r2SCAN meta-GGA gives Zr5WZn2 [I4/mmm] (lattice parameters set to Ti5WZn2 values) a mean nearest-neighbour (NN) spacing of 2.729 Å and an average of the 14 shortest interatomic distances from the Zr site of 2.934 Å.
r2SCAN meta-GGA gives Zr2CoNi3Ge3 [Amm2] ((001) biaxial strain, ε∥ = +2%, ε⊥ = 0) a mean nearest-neighbour (NN) spacing of 2.502 Å, a shortest center-to-vertex distance in the Ni coordination polyhedron of 2.405 Å and a first-shell Ni bond distance (max.) of 2.949 Å.